Computed values

transition-state theory on optB88-vdW//r²SCAN+rVV10 (no better than guessing on published processes) predicts that the initial uptake of bis(2,4-dimethylpentadienyl)ruthenium after the inhibitor acetylacetone (enol) (100 Pa; a full layer wherever it stays) on bare Ru(0001) versus amorphous Si3N4 with 4.3 NH2 and 4.3 NH per nm² (precursor at 10 Pa) (remark: r2SCAN+rVV10 missed its lab check on sticking probabilities; first steps on ideal surfaces, not a film's selectivity; one patch of a glass that a learned potential made; the limits are for a further step that takes 1 s or no time; the slab has a lower form; this approach missed its lab check on selectivity; uptake on Ru(0001) may be too high) has a lower limit of log10 of the uptake rate on Ru(0001) over that on Si3N4 (150 °C) of 82.0, a lower limit of log10 of the uptake rate on Ru(0001) over that on Si3N4 (250 °C) of 66.2, a lower limit of log10 of the uptake rate on Ru(0001) over that on Si3N4 (350 °C) of 55.5, a upper limit of log10 of the uptake rate on Ru(0001) over that on Si3N4 (150 °C) of 103.4, a upper limit of log10 of the uptake rate on Ru(0001) over that on Si3N4 (250 °C) of 83.5 and a upper limit of log10 of the uptake rate on Ru(0001) over that on Si3N4 (350 °C) of 70.0.